Simulation summary

## a-InGaZnO (In:Ga:Zn = 2:1:3), O atom (neighbours Ga at 1.91 Å (which has 4 O), Zn at 1.96 Å (4 O), Zn at 2.04 Å (4 O), Zn at 2.07 Å (4 O); 2.21 Å from the defect) at an O vacancy (charge +2; the missing O was bonded to 2 Ga and 2 Zn; nearest metals Ga at 2.1 Å, Zn at 2.2 Å, Zn at 2.4 Å, Ga at 2.4 Å and Zn at 3.2 Å), smeared by 1 eV, energy axis anchored to the peak position measured for ZnO
r2SCAN with half a core hole results
remark: such values missed their lab check; a learned potential made the glass
onset of the O K-edge absorption (where the cross-section reaches 0.25 Mb): 531.88 eV
centroid of the O K-edge absorption (over 528 to 548 eV): 539.19 eV
peak energy of the O K-edge absorption (1st of 4 peaks): 534.8 eV
peak energy of the O K-edge absorption (2nd of 4 peaks): 537.1 eV
peak energy of the O K-edge absorption (3rd of 4 peaks): 540.0 eV
peak energy of the O K-edge absorption (4th of 4 peaks): 545.1 eV

## regular Al-O bond near the interface of Al2SiO5 on GaN(0001), 1.4 Å into the amorphous Al2SiO5 from interface 1, the Ga face, (0001), of GaN against Al2SiO5, total charge 0, reaction: Al-O + H2 → Al-H + H-O
HISS results
remark: one path at one site in one model; the bonds that change differ from those named; not checked against measurements
forward barrier: 2.75 eV
reverse barrier: 0.72 eV
reaction energy (final less initial state): 2.03 eV

## bare monoclinic ZrO2(-111), ordered monolayer of the carboxylic acid C13H10O2 (R-COOH → RCOO* + H*, R = biphenyl-4-yl, H* on a surface anion), 2.25 molecules per nm², 1 per cell
optB88-vdW on rev-vdW-DF2 geometries results
remark: this kind of calculation missed its lab check; such changes were mostly too negative
change in work function on coating (the step in the vacuum level, with no band bending): -1.11 eV

## single Cu adatom at a close-packed step on the V(110) surface
RPBE results
remark: the program warned about an electronic state
energy at the step's foot relative to the terrace: -0.262 eV

## Pca2_1 HfO2 (010) slab in vacuum (6 cation layers), top and bottom surfaces each with 2 adsorbed NH3 per 26 Å² cell, polar direction c
r2SCAN+rVV10 results
remark: the same calculation in HSE06 missed its lab check; sensitive to the arrangement of H; the k-mesh can miss a band edge
ionisation energy (from the bulk band edge, mean of both faces): 4.51 eV

## amorphous Ga-Zn oxide (Ga:Zn = 1:1), O atom (neighbours Ga at 1.88 Å (which has 4 O), Ga at 1.92 Å (4 O), Ga at 1.98 Å (4 O); 1.92 Å from the defect) at an O vacancy (charge +2; the missing O was bonded to 2 Ga and 2 Zn; nearest metals Ga at 1.8 Å, Ga at 2.4 Å, Zn at 2.5 Å, Zn at 2.8 Å and Zn at 2.8 Å), 1 eV broadening, energy scale calibrated to ZnO's measured peak
LAK with a full core hole on r2SCAN geometries results
remark: not checked against measurements; a learned potential made the glass; includes a lasting rearrangement of the glass
peak cross-section of the O K-edge absorption (1st of 3 peaks): 1.16 Mb
peak cross-section of the O K-edge absorption (2nd of 3 peaks): 1.08 Mb
peak cross-section of the O K-edge absorption (3rd of 3 peaks): 0.64 Mb

## a-InGaZnO (In:Ga:Zn = 2:1:2), Ga atom (neighbours O at 1.83, 1.87 and 1.88 Å; H at 1.61 Å; nearest metal In at 3.01 Å; 1.61 Å from the defect) at an O vacancy holding one H (charge 0; as H on metal; the missing O was bonded to 2 Ga and 1 Zn; nearest metals Ga at 1.7 Å, Zn at 1.9 Å, Ga at 2.3 Å, Zn at 3.0 Å and In at 3.4 Å)
HSE06 on r2SCAN geometries results
remark: not checked against measurements; a learned potential made the glass; it may ionize in a larger cell; this method's Ga and In couplings were 30 to 70% too small in two measured radicals; the isotropic part lacks core polarization; this form is never the stable one in HSE06
isotropic ⁶⁹Ga hyperfine coupling: -28.7 MHz
principal ⁶⁹Ga hyperfine value (smallest in size): -15.3 MHz
principal ⁶⁹Ga hyperfine value (middle in size): -33.8 MHz
principal ⁶⁹Ga hyperfine value (largest in size): -37.1 MHz

## O3 on C(111):H (diamond, one H per topmost C), molecular adsorption, coverage 1.14 nm⁻²
RPBE-D3//r2SCAN+rVV10 results
remark: not checked against measurements; the gap nearly closes, so it's sensitive to the cell and method
adsorption energy (negative if bound): -0.60 eV

## hydroxylated anatase TiO2(001), OH_t density = 4.7 nm⁻² (t = terminal), reaction OH* + HCOOH → O2CH* + H2O (surface group's replacement), in-plane supercell area 1.28 nm²
rev-vdW-DF2//r2SCAN+rVV10 results
remark: not checked against measurements; a higher saddle may lie on the way; the saddle covers only a later part of the step
activation barrier (from the adsorbed state): 0.37 eV
transition-state energy (relative to the separated reactants): -0.43 eV
overall barrier (largest rise from any state to a later one, desorption included): 0.90 eV

## α-cristobalite SiO2(101) with 4.9 single silanols per nm², band of the bend of OH bonded to Si and Y (one mode per cell) at the reacting site after the step Y-O-H* + HfCl4 → Y-O-HfCl3* + HCl (earlier: YCp3 binds at O-H and loses Cp as CpH, then H2O replaces the grafted group's Cp with OH, releasing CpH (twice)), 1.6 nm² cell
DFT (PBEsol) results
remark: not checked against measurements; another conformer than in r2SCAN+rVV10; one OH had gained or lost an atom beforehand, which the equation doesn't show; the product may have lower forms
infrared intensity (per cell, field normal to the surface): 36 km/mol

## OH-terminated amorphous Ta2O5 (4.7 OH nm⁻²), C atom (in C12H29N3Ta; bonded to N and 3 C) of the adsorbed product of the step O-H* + Ta(NtBu)(NEt2)3 → O-Ta(NtBu)(NEt2)2* + HNEt2, θ = 0.79 nm⁻²
r2SCAN on r2SCAN+rVV10 geometries results
remark: one small patch, and a learned potential made the glass; the surface is metastable, as it has a lower form; the product may have lower forms
Bader charge of C (ground state): 0.49 e
Bader charge of C (with the core hole, counting its charge): -0.66 e
adsorbate's gain of Bader electrons with the core hole (which overstates the charge transfer): 0.12

## polar orthorhombic (Pca21) ZrO2 with Be on 3.12% of the cation sites and compensating vacancies on 1.56% of the O sites, (001) film at -2% biaxial strain, one quasi-random Zr31BeO63 cell, uniform polarization reversal with oxygen crossing the cation planes, through Pbcm
r2SCAN+rVV10 results
volume per cation site (at the transition state): 32.66 Å³
computed band gap (at the transition state): 3.6 eV

## C-type Y2O3, Si_Y-Zr_Y, charge -2, on the Y site with 6 O at 2.25 to 2.33 Å and the Y site with 6 O at 2.28 Å, atom: O with 1 Zr at 1.95 Å and 2 Y at 2.19 to 2.35 Å, 2.0 Å from the defect
HSE06 ΔSCF on r2SCAN geometries results
remark: such values missed their lab check
core-level O 1s binding-energy shift (relative to the perfect crystal): -1.15 eV

## gaseous Hf(OtBu)2, name: bis(tert-butoxo)hafnium
G0W0@ωB97X-D3(BJ)//ωB97X-D3(BJ) results
remark: not checked against measurements
binding energy of occupied level 7 (counted from the highest, with levels of like energy grouped): 13.6 eV
binding energy of occupied level 8 (counted from the highest, with levels of like energy grouped): 14.1 eV
binding energy of occupied level 9 (counted from the highest, with levels of like energy grouped): 15.5 eV
binding energy of occupied level 10 (counted from the highest, with levels of like energy grouped): 15.8 eV
binding energy of occupied level 11 (counted from the highest, with levels of like energy grouped): 16.2 eV
binding energy of occupied level 12 (counted from the highest, with levels of like energy grouped): 18.2 eV

## V-substituted β-Ga2O3 (C2/m, V on Ga sites, V/(V+Ga) = 4.17 at.%, 1.6×10²¹ cm⁻³), ordered neutral dopants, site CN = 6 (O neighbors), undoped-host lattice (r2SCAN), site sym. m, w/o SOC
HSE06 on r2SCAN geometries results
remark: not checked against measurements
mean energy of the second-lowest minority-spin V d level in the conduction band (above the valence band edge): 7.15 eV
bottom of the second-lowest minority-spin V d level in the conduction band (above the valence band edge): 6.96 eV
top of the second-lowest minority-spin V d level in the conduction band (above the valence band edge): 7.37 eV
filling of the second-lowest minority-spin V d level in the conduction band: 0.0 %
share on V of the second-lowest minority-spin V d level in the conduction band: 69 %

## amorphous Ga-Zn mixed oxide with a molar Ga-to-Zn ratio of 1:5, Zn atom (neighbours O at 1.92, 1.95 and 1.96 Å; H at 1.57 Å; nearest metal Zn at 2.93 Å; 1.57 Å from the defect) at interstitial H (charge -1; as H on metal; nearest metals Zn at 1.6 Å, Zn at 1.7 Å, Zn at 2.8 Å, Zn at 3.1 Å and Zn at 3.2 Å)
HSE06 ΔSCF on r2SCAN geometries results
remark: not checked against measurements; a learned potential made the glass; usually not the lowest form at this charge; includes a lasting rearrangement of the glass; without the cell's charged background, about 0.2 eV higher per unit of positive charge
core-level Zn 2p binding-energy shift (relative to its element's mean in the defect-free film): -0.42 eV

## cubic Al4Sb3As (P-43m), N_i center, alloy with an ordered atomic arrangement
G₀W₀@r2SCAN + r2SCAN+rVV10 relaxation energies results
remark: a lower state may be missing; spin-orbit coupling matters here, and is left out; not converged with the cell's size; not checked against measurements
transition level above valence band (+1/0): 0.38 eV
transition level above valence band (0/-1): 1.01 eV

## cubic CoSi2 (Fm-3m), free-standing 1.13 nm thick (110) film, 6 layers of atoms, upper face decorated with ordered nitrogen adatoms (5 nm⁻²), J ∥ [001], T = 300 K
DFT (r2SCAN) results
remark: not checked against measurements; the adsorbed layer is unstable against desorbing as molecules
ballistic conductance per width (Fermi level shifted by -0.2 eV): 5.63 G₀/nm
ballistic conductance per width (Fermi level shifted by -0.1 eV): 5.53 G₀/nm
ballistic conductance per width (Fermi level shifted by +0.1 eV): 7.21 G₀/nm
ballistic conductance per width (Fermi level shifted by +0.2 eV): 7.22 G₀/nm

## amorphous In-Zn oxide (In:Zn = 1:1), O atom (bonded to 3 In and 1 Zn; 3.76 Å from the defect) at an O vacancy (charge 0; the missing O was bonded to 2 In and 2 Zn; nearest metals In at 1.7 Å, In at 2.0 Å, Zn at 2.1 Å, Zn at 2.5 Å and In at 3.6 Å)
DFT (r2SCAN) results
remark: such values missed their lab check; a learned potential made the glass
quadrupole coupling C_Q of ¹⁷O: -1.84 MHz
field-gradient asymmetry η: 0.73

## Cl_O in low-density a-InGaZnO4 (5.53 g/cm³), O site, original bond lengths 1.87 Å (Ga) and 2.11, 2.24, 2.42 Å (In)
HISS results
remark: a learned potential made the glass; not checked against measurements; one site in one model; includes a lasting rearrangement of the glass
Fermi level, counted upwards from the conduction band minimum, at which the ion takes two electrons and parts into a neutral O vacancy and a distant ion (charge +1): -0.06 eV

## corundum (Al2O3), N_O-Zn_Al, charge -1, spin 1/2, about C1 symmetry, nucleus: N with 3 Al at 1.86 to 1.94 Å and 1 Zn at 2.20 Å, part of the defect and with the most spin
DD-PBE0 on HSE06 geometries results
isotropic ¹⁴N hyperfine coupling a: 20.6 MHz
axial ¹⁴N hyperfine coupling b (A∥ = a + 2b): 37.9 MHz
quadrupole coupling eQVzz/h of ¹⁴N: 6.33 MHz
net spin on the atom (in its Voronoi cell): 0.815 electrons

## amorphous SiBCN with 8% H (modelled as Si28B24N54C8H10), one Xe atom
r2SCAN+rVV10 results
remark: not checked against measurements; the glass is a bond-switching model; in some cells what the saddle joins is unconfirmed, or a structure isn't fully relaxed, or the barrier is only a lower bound for its path, or one of the path's saddles is unconfirmed, so the barrier may be too low
barrier to permeation (highest point of the easiest path through the glass, relative to the free gas, median over 5 cells): 3.33 eV
barrier to permeation with zero-point energy (highest point of the easiest path through the glass, relative to the free gas, median over 5 cells): 3.35 eV

## TiSi2 (Cmcm), interstitial N, under 1 bar each of NH3 and H2, if no compound forms
r2SCAN+rVV10 on rescaled r2SCAN geometries results
remark: not checked against measurements
log10 of the solubility in N atoms per host atom (100 °C): -22.3
log10 of the solubility in N atoms per host atom (400 °C): -12.1
log10 of the solubility in N atoms per host atom (800 °C): -7.1

## unfunctionalized NiAl(110), ordered monolayer of the thiol C2H6S (R-SH → RS* + ½ H2, R = ethyl), 4.33 molecules/nm², 1 per cell
BEEF-vdW on rev-vdW-DF2 geometries results
remark: not checked against measurements
reaction energy per molecule (from the uncoated surface and the gas, negative if favourable): -0.88 eV
work function of the uncoated surface: 4.90 eV

## trigonal Al3Pt2 (P-3m1), N at a vacancy of Pt near Pt on Al's site, one Al(2d) atom replaced
RPBE results
remark: not checked against measurements; a lower pair with a displaced host atom isn't counted
formation energy relative to that of N's most stable site (extreme Pt-rich limit, where a native defect costs no energy): 0.18 eV
formation energy relative to that of N's most stable site (extreme Al-rich limit, where a native defect costs no energy): 3.54 eV
formation energy relative to that of N's most stable site (chemical potentials midway between their two extremes): 1.59 eV

## gas-phase dissociative electron attachment e⁻ + FeCpH(CO) → FeH(CO)⁻ + Cp
CCSD(T)//ωB97X-D3(BJ) results
remark: not checked against measurements; some of this molecule's thresholds have a large triples correction
thermochemical threshold energy at 0 K: 2.48 eV

## interstitial Cl in amorphous In-Ga-Zn-O with an In:Ga:Zn atomic ratio of 2:1:1
DD-PBE0 results
remark: a learned potential made the glass; not checked against measurements; a lower hop is often missed; one hop doesn't show how mobile it is; the sites that gave a value needn't be typical
standard deviation over sites of the lowest single-hop barrier (charge -1, Cl moves to another place): 0.51 eV

## CH2OH adsorbed on Ru(0001) with an O precoverage of 5.9 nm⁻², slab cell with a surface area of 1.02 nm²
RPBE//rev-vdW-DF2 results
remark: the same calculation in rev-vdW-DF2 missed its lab check on clean surfaces
formation energy (against CH4(g), H2O(g) and H2(g)): 1.87 eV
change in adsorption energy from the clean surface (positive if weaker): 0.16 eV

## a single Pt adatom on monolayer h-BN under 3% of biaxial tension
DFT (PBEsol) results
remark: the same calculation in r2SCAN+rVV10 missed its lab check on barriers
hopping diffusion barrier in the easiest direction: 0.826 eV

## a-InGaZnO (In:Ga:Zn = 4:1:1), In atom (bonded to 5 O; to 6 O without the defect; 2.18 Å from the defect) at an O vacancy with one H 2.9 Å away (charge -1; as H on metal; the missing O was bonded to 3 In and 1 Zn; the metals nearest to the vacant site are In at 1.9 Å, In at 2.1 Å, Zn at 2.2 Å, In at 2.2 Å and In at 3.6 Å)
HSE06 on r2SCAN geometries results
remark: such values missed their lab check, which had only other elements; a learned potential made the glass; it may ionize in a larger cell; metals trap two of the electrons, and in HSE06 such forms are almost never as stable as charge +1
quadrupole coupling C_Q of ¹¹⁵In: 206 MHz

## In substituting for one Si atom at a depth of 5.0 Å in Si/Ti-terminated TiSi(210), setting with a > c > b
rev-vdW-DF2 results
height of In above the clean surface's top atoms: -4.95 Å
displacement of In from the lattice site: 0.14 Å
distance from In to the nearest Si: 2.55 Å
distance from In to the nearest Ti: 2.62 Å
Bader charge of In: -0.75 e
largest displacement of a host atom: 0.21 Å

## Pt(111) with P at the transition state for inward diffusion, P coverage 2.1 atoms/nm², between the most stable surface site and the most stable subsurface site up to 2.15 Å deep
rev-vdW-DF2 results
remark: the highest saddle may be that of a move along the surface
height of P above the clean surface's top atoms: 0.68 Å
distance from P to the nearest Pt: 2.13 Å
Bader charge of P: 0.65 e